DFT results

K<sub>3</sub>Cu<sub>2</sub>AuAs<sub>2</sub> [C2/m] was studied in HSE06 hybrid DFT, where its calculated min. direct gap equals 1.71 eV.

CdTiS<sub>3</sub> [I-42d] was studied in HSE06 hybrid DFT, where its calculated min. direct gap equals 2.82 eV.